Calculated properties

With r2SCAN meta-GGA, we obtain for Mg7In4Sn (space group P-3m1) a Bader partial charge averaged over Mg sites of 1.00 e, a Bader partial charge averaged over In sites of -1.40 e and a Bader partial charge averaged over Sn sites of -1.40 e.
With r2SCAN meta-GGA, we obtain for rhombohedral Ba12PdAu6 intermetallic (space group R-3) a Bader partial charge averaged over Ba sites of 1.04 e, a Bader partial charge averaged over Pd sites of -1.76 e and a Bader partial charge averaged over Au sites of -1.79 e.
Calculations on orthorhombic KTlCu2Br4 (potassium thallium copper bromide) (space group I222) with r2SCAN+rVV10 yield a formation energy from the elements of -0.86 eV/atom.
With r2SCAN meta-GGA, we obtain for Chevrel phase CaMo6Se8 an interband ε_2 at 3 eV of 13 and an interband ε_2 at 5 eV of 13.